Calculated properties

We ran r²SCAN on Au3P [Pmmn, No. 59] and found that its states at the Fermi level per eV per atom of its element (Au 5d) is 0.091 and its states at the Fermi level per eV per atom of its element (P 3p) is 0.40.
We ran r²SCAN on RhMg2Ge2 [P4/mbm, No. 127] and found that its states at the Fermi level per eV per atom of its element (Rh 4d) is 0.35, its states at the Fermi level per eV per atom of its element (Ge 4s) is 0.005 and its states at the Fermi level per eV per atom of its element (Ge 4p) is 0.22.
We ran r²SCAN on Er5Si3 [P63/mcm] and found that its states at the Fermi level per eV per atom of its element (Er 5d) is 0.65 and its states at the Fermi level per eV per atom of its element (Si 3p) is 0.081.
When Pd6Cu5As [Immm] is calculated with r²SCAN, the states at the Fermi level per eV per atom of its element (Pd 4d) is 0.22, the states at the Fermi level per eV per atom of its element (Cu 3d) is 0.14, the states at the Fermi level per eV per atom of its element (As 4s) is 0.076 and the states at the Fermi level per eV per atom of its element (As 4p) is 0.46.
When Cu3P4O14 [P21/c, No. 14] is calculated with r²SCAN, the states at the Fermi level per eV per atom of its element (Cu 3d) is 0.39, the states at the Fermi level per eV per atom of its element (P 3p) is 0.009 and the states at the Fermi level per eV per atom of its element (O 2p) is 0.081.
We ran r²SCAN on Ga2Ni2Y [P4/nmm, No. 129] and found that its states at the Fermi level per eV per atom of its element (Y 4d) is 0.78, its states at the Fermi level per eV per atom of its element (Ni 3d) is 0.56, its states at the Fermi level per eV per atom of its element (Ga 4s) is 0.045 and its states at the Fermi level per eV per atom of its element (Ga 4p) is 0.48.
We ran r²SCAN on Zn3Ag2Zr [P4/mmm, No. 123] and found that its states at the Fermi level per eV per atom of its element (Zr 4d) is 1.20, its states at the Fermi level per eV per atom of its element (Ag 4d) is 0.036 and its states at the Fermi level per eV per atom of its element (Zn 3d) is 0.009.
When PdSmAs [P63mc, No. 186] is calculated with r²SCAN, the states at the Fermi level per eV per atom of its element (Sm 5d) is 0.47, the states at the Fermi level per eV per atom of its element (Pd 4d) is 0.055, the states at the Fermi level per eV per atom of its element (As 4s) is 0.005 and the states at the Fermi level per eV per atom of its element (As 4p) is 0.067.
When La3Ni2Pd2Si4 [Immm] is calculated with r²SCAN, the states at the Fermi level per eV per atom of its element (La 5d) is 0.76, the states at the Fermi level per eV per atom of its element (La 4f) is 0.071, the states at the Fermi level per eV per atom of its element (Ni 3d) is 0.59, the states at the Fermi level per eV per atom of its element (Pd 4d) is 0.36 and the states at the Fermi level per eV per atom of its element (Si 3p) is 0.48.
When Sc4Rh3Al [P4/mmm] is calculated with r²SCAN, the states at the Fermi level per eV per atom of its element (Sc 3d) is 0.41, the states at the Fermi level per eV per atom of its element (Rh 4d) is 0.40 and the states at the Fermi level per eV per atom of its element (Al 3p) is 0.36.
We ran r²SCAN on Y2MgPd2 [P4/mbm] and found that its states at the Fermi level per eV per atom of its element (Y 4d) is 1.14 and its states at the Fermi level per eV per atom of its element (Pd 4d) is 0.12.
When HoPtSi [Pnma] is calculated with r²SCAN, the states at the Fermi level per eV per atom of its element (Ho 5d) is 0.47, the states at the Fermi level per eV per atom of its element (Pt 5d) is 0.23 and the states at the Fermi level per eV per atom of its element (Si 3p) is 0.36.
When Al4ZnV5 [P4/mmm, No. 123] is calculated with r²SCAN, the states at the Fermi level per eV per atom of its element (V 3d) is 0.94, the states at the Fermi level per eV per atom of its element (Zn 3d) is 0.010 and the states at the Fermi level per eV per atom of its element (Al 3p) is 0.25.
When HfCu7Al5 [Imm2] is calculated with r²SCAN, the states at the Fermi level per eV per atom of its element (Hf 5d) is 0.87, the states at the Fermi level per eV per atom of its element (Cu 3d) is 0.092 and the states at the Fermi level per eV per atom of its element (Al 3p) is 0.23.
We ran r²SCAN on Os2KO6 [P-1, No. 2] and found that its states at the Fermi level per eV per atom of its element (Os 5d) is 0.66 and its states at the Fermi level per eV per atom of its element (O 2p) is 0.19.
When NiPr3 [Pnma, No. 62] is calculated with r²SCAN, the states at the Fermi level per eV per atom of its element (Pr 5d) is 0.98 and the states at the Fermi level per eV per atom of its element (Ni 3d) is 0.29.